Calculated properties

crystal, system, theory, remark, result
WF6 on bare alpha-Al2O3(0001), "intact molecule, surface coverage 0.73 nm^-2", HSE06-D3//r²SCAN+rVV10, "not checked against measurements; partly dissociated, with a bond stretched by over 18%; at best metastable, as a reacted form is lower in r2SCAN+rVV10; a bond of the surface opens", adsorption energy (negative if bound) -2.06 eV
Mo(C6H6)2 on the 0.25 ML hcp-O (2×2) precovered Ru(0001) surface, "intact molecule, surface coverage 0.99 nm^-2", r²SCAN+rVV10, "not checked against measurements; at best metastable, as a reacted form is lower in r2SCAN+rVV10", adsorption energy (negative if bound) -1.46 eV
O3 on fluorinated TiO2(101) (anatase) carrying 5.2 terminal F and 5.2 bridging F per square nanometre, "intact molecule, surface coverage 0.86 nm^-2", rev-vdW-DF2//r²SCAN+rVV10, not checked against measurements, adsorption energy (negative if bound) -0.15 eV
"H2S adsorbed on fluorinated monoclinic HfO2(-111), with 18.3 F per nm²", "coverage 0.76 per nm², intact", RPA+rSE@PBEsol//r²SCAN+rVV10, "not checked against measurements; the surface is metastable, as it has a lower form; a bond of the surface opens", adsorption energy (negative if bound) -0.65 eV
MoO2Cl2 on Ge(100)-(2×1) with each dimer atom capped by a single Cl, "intact molecule, surface coverage 0.78 nm^-2", ωB97M-V//r²SCAN+rVV10, not checked against measurements, adsorption energy (negative if bound) -0.47 eV
atomic F adsorbed on Si-terminated CoSi2(111), -, r²SCAN+rVV10//rev-vdW-DF2, the same calculation in rev-vdW-DF2 missed its lab check, adsorption energy (negative if bound) -4.88 eV; formation energy (against HF(g) and H2(g)) -1.21 eV
"SiCl4 adsorbed on Cl-terminated Si(111), with one Cl on each top Si atom", "intact molecule, surface coverage 0.87 nm^-2", RPA+rSE@PBEsol//r²SCAN+rVV10, not checked against measurements, adsorption energy (negative if bound) -0.30 eV
tBuCOOH adsorbed on amorphous SiO2 with 4.1 OH per nm², "intact molecule, surface coverage 0.69 nm^-2", r²SCAN+rVV10, "this method missed its lab check; one small patch, and a learned potential made the glass; the surface is metastable, as it has a lower form", adsorption energy (negative if bound) -1.32 eV
AlCl3(ads) on clean Co(0001), "intact molecule, surface coverage 1.19 nm^-2", vdW-DF2, "the same calculation in r2SCAN+rVV10 missed its lab check; counts from the monomer, though the vapour can be largely dimers; at best metastable, as a reacted form is lower in r2SCAN+rVV10", adsorption energy (negative if bound) -0.99 eV
surface-bound SiF3N(CH3)2 on (10-11)-oriented hexagonal MoSi2 with silicon termination, -, RPBE//rev-vdW-DF2, the same calculation in rev-vdW-DF2 missed its lab check, "adsorption energy (negative if bound) 0.26 eV; formation energy (against CH4(g), NH3(g), SiH4(g), HF(g) and H2(g)) -1.39 eV"
adsorbed POF3 on Ir(111), -, RPBE//rev-vdW-DF2, the same calculation in rev-vdW-DF2 missed its lab check, "adsorption energy (negative if bound) 0.57 eV; formation energy (against H2O(g), PH3(g), HF(g) and H2(g)) -0.65 eV"
AlMe2Cl adsorbed on a free monolayer of MoS2, "intact molecule, surface coverage 0.72 nm^-2", rev-vdW-DF2//r²SCAN+rVV10, "not checked against measurements; counts from the monomer, though the vapour can be largely dimers", adsorption energy (negative if bound) -0.54 eV
C2H4/NbSi2(10-12) (Si-terminated), -, rev-vdW-DF2, this method missed its lab check, adsorption energy (negative if bound) -1.16 eV; formation energy (against CH4(g) and H2(g)) 1.20 eV
"Ti(OiPr)4 adsorbed on 4H-SiC(0001), with one OH on each top Si atom", "intact molecule, surface coverage 0.56 nm^-2", HSE06-D3//r²SCAN+rVV10, not checked against measurements; an idealized termination, adsorption energy (negative if bound) -1.17 eV
AlCl3 adsorbed on Rh(211), -, rev-vdW-DF2, "this method missed its lab check; some starts fell apart, so it may be short-lived", "adsorption energy (negative if bound) -3.04 eV; formation energy (against Al(s), HCl(g) and H2(g)) -6.04 eV"
CH3NH2/RuAl(100) (Al-terminated), -, optB88-vdW//rev-vdW-DF2, the same calculation in rev-vdW-DF2 missed its lab check; the program warned about an electronic state, "adsorption energy (negative if bound) -1.14 eV; formation energy (against CH4(g), NH3(g) and H2(g)) -0.11 eV"
TiBr4 adsorbed on C54-TiSi2(111) with Si termination, -, rev-vdW-DF2, "this method missed its lab check; some starts fell apart, so it may be short-lived", "adsorption energy (negative if bound) -0.99 eV; formation energy (against Ti(s), HBr(g) and H2(g)) -5.88 eV"
"NH2 adsorbed on Si0.5Ge0.5(100)-(2×1), with one H on each dimer atom", "coverage 0.82 per nm², intact", rev-vdW-DF2//r²SCAN+rVV10, not checked against measurements; one random arrangement of the alloy; a bond of the surface opens, adsorption energy (negative if bound) -2.02 eV
"AlMe3 adsorbed on GaAs(100)-(2×2), ending in As dimers with one H each", "intact molecule, surface coverage 0.78 nm^-2", RPBE-D3//r²SCAN+rVV10, "not checked against measurements; counts from the monomer, though the vapour can be largely dimers", adsorption energy (negative if bound) -0.83 eV
C2H6/(2×1)-O/W(110) with half a monolayer of threefold-site O, "intact molecule, surface coverage 0.88 nm^-2", rev-vdW-DF2, not checked against measurements, adsorption energy (negative if bound) -0.26 eV
Ru(EtCp)2 adsorbed on a free monolayer of WSe2, "coverage 0.66 per nm², intact", r²SCAN+rVV10 in VASP, not checked against measurements, adsorption energy (negative if bound) -0.67 eV
Mo(NMe2)4 adsorbed on amorphous Si3N4 with 4.3 NH2 and 4.3 NH per nm², "intact molecule, surface coverage 0.86 nm^-2", RPBE-D3//r²SCAN+rVV10, "not checked against measurements; partly dissociated, with a bond stretched by over 18%; one small patch, and a learned potential made the glass; the surface is metastable, as it has a lower form; a bond of the surface opens", adsorption energy (negative if bound) -1.32 eV
AlMe3 adsorbed on bare rutile GeO2(110), "intact molecule, surface coverage 0.93 nm^-2", rev-vdW-DF2//r²SCAN+rVV10, "not checked against measurements; the gap nearly closes, so it's sensitive to the cell and method; depends on the slab's thickness; counts from the monomer, though the vapour can be largely dimers; at best metastable, as a reacted form is lower in r2SCAN+rVV10", adsorption energy (negative if bound) -1.11 eV
Mo(PhEt)2 adsorbed on Mo(110), PhEt: ethylbenzene, RPBE//rev-vdW-DF2, the same calculation in rev-vdW-DF2 missed its lab check, "adsorption energy (negative if bound) 0.21 eV; formation energy (against Mo(s), CH4(g) and H2(g)) 19.02 eV"
SiH2(NEt2)2 adsorbed on bare monoclinic ZrO2(-111), "intact molecule, surface coverage 0.75 nm^-2", r²SCAN+rVV10, not checked against measurements, adsorption energy (negative if bound) -2.03 eV
"W(CO)6/a-InGaZnO4, clean amorphous surface", "intact molecule, surface coverage 0.86 nm^-2", ωB97M-V//r²SCAN+rVV10, "not checked against measurements; one small patch, and a learned potential made the glass; a bond of the surface opens", adsorption energy (negative if bound) -1.43 eV
"N2H4 on hydroxylated wurtzite ZnO (10-10) with 3.0 on-top OH, 3.0 bridging OH and 3.0 co-adsorbed H2O molecules per nm²", "intact molecule, surface coverage 0.75 nm^-2", r²SCAN+rVV10, not checked against measurements, adsorption energy (negative if bound) -0.80 eV